Compound	Symmetry	Theory	Remark	Top optical phonon [cm-1]
In3GaSe3S	Pm	PBE+D3(BJ)	without LO-TO splitting	293
CoAgAl2	P4/mmm	PBEsol	without LO-TO splitting	356
Sn3S4Se2	C2/m	SevenNet-0+D3(BJ) (machine-learned potential)	without LO-TO splitting	277
InGaSb2	P3m1	PET-OMAD-S (machine-learned potential)	without LO-TO splitting	197
ScSbSe2Te	R3m	MACE-MPA-0+D3(BJ) (machine-learned potential)	without LO-TO splitting	237
Ni3Sn3Bi	Cm	MACE-MPA-0 (machine-learned potential)	without LO-TO splitting	207
WMoSi4	Cmmm	PBE	without LO-TO splitting	430
Ga3SeS2	C2/m	PBE+D3(BJ)	without LO-TO splitting	353
Ba2TiNbS6	P-3m1	MACE-MPA-0 (machine-learned potential)	without LO-TO splitting	356
Y2ScAlN4	R3m	PET-OMAD-S (machine-learned potential)	without LO-TO splitting	646
BiSbSeTe2	Cm	PET-MAD-S 1.6 (machine-learned potential)	without LO-TO splitting	174
Ta2Nb2CN3	C2/m	MACE-MPA-0 (machine-learned potential)	without LO-TO splitting	655